Calculated properties

* Hf2Ti2VSe10 in C2/m, freestanding sheet, 1 ML: r²SCAN+D3(BJ) energy of formation -1.19 eV per atom
* Pd2SeTeS2 in P1: r²SCAN+rVV10 (remark: doubtful: it includes the strain energy of another functional's geometry) energy of formation -0.30 eV per atom
* TaW4Mo in P-3m1: WC (remark: doubtful: it includes the strain energy of another functional's geometry) energy of formation -0.08 eV per atom
* BaCaZn in P4/mmm: HSE06 (remark: doubtful: it includes the strain energy of another functional's geometry) energy of formation -0.10 eV per atom